## near-interface indium vacancy at the Al₂O₃/In₀.₅Ga₀.₅As(001) interface with cation termination, 6.4 Å into the In0.5Ga0.5As from interface 2, the lower cation-terminated (001) face of In0.5Ga0.5As against Al2O3, at a site bonded to 4 As
DFT-HSE06 results
remark: one site in one model; one charge is only metastable; the defect moves or rebonds away from this site; this method missed its lab check
trap energy E_T − E_v in In₀.₅Ga₀.₅As band-edge reference, vertical transition +1 → 0: 0.96 eV
Franck-Condon shift in the final state of the +1 → 0 charge transition: 0.25 eV
trap energy E_T − E_v in In₀.₅Ga₀.₅As band-edge reference, vertical transition 0 → +1: 0.22 eV
Franck-Condon shift in the final state of the 0 → +1 charge transition: 0.48 eV
mass-weighted structural difference between the equilibrium geometries in charge states +1 and 0: 7.6 amu^½ Å